GGA-PBEsol run on monoclinic K3Pr2YS6 [No. 12] finished: mean distance from Pr to its 6 nearest neighbours = 2.809 Å, mean distance from Y to its 6 nearest neighbours = 2.751 Å